First-principles data

Calculations on NiAu8 (I4/mmm, No. 139) with EAM (force field) yield a Voigt–Reuss–Hill shear modulus of 32.39 GPa, an isotropic Young's modulus in the Voigt–Reuss–Hill (VRH) scheme of 91.32 GPa, an elastic tensor component C11 of 222.1 GPa, an elastic tensor component C12 of 126.4 GPa, an elastic tensor component C13 of 156.7 GPa and an elastic tensor component C33 of 191.7 GPa.

Calculations on HfTiMo2O10 (P-1, No. 2) (uniaxial strain ∥ [001]: +1.6%) with PBEsol yield a CBM effective mass of 1.02 m_0.

With HSEsol, we obtain for CaCuAsF (P4/nmm, No. 129) a calculated bandgap energy of 0.00 eV.

With PET-OMat-S (machine-learned potential), we obtain for Zr4CuZnGa2 (R-3m, No. 166) a lowest zone-centre optic mode frequency (negative when imaginary) of 59.85 1/cm.

With MS2, we obtain for LaGeNbO6 (P-31c) (remark: doubtful: it includes the strain energy of another functional's geometry) a ΔH_f of -2.67 eV per atom.

Calculations on PdAuSn (F-43m) with PBEsol (remark: without LO-TO splitting) yield an ω_max(Γ) of 165 1/cm.

With LDA, we obtain for Ag5Cu3 (I4mm, No. 107) (uniaxial strain ∥ [100]: -2%) a density of electronic states g(E) within roughly 0.2 eV on either side of the Fermi level of 0.253 states/eV per atom.

With PBEsol, we obtain for IrAgCu2Ga4 (P3m1, No. 156) (with the lattice vectors of IrAgCu2Al4) a density of electronic states g(E) within roughly 0.2 eV on either side of the Fermi level of 0.225 states/eV per atom.